Calculated properties

Q: What does PET-MAD-S 1.6 (machine-learned potential) give for CsNbCl₆ (R3̄, No. 148) (P = 8 GPa) (remark: without LO-TO splitting)?
A: The highest Γ-point phonon frequency is 396 cm^-1.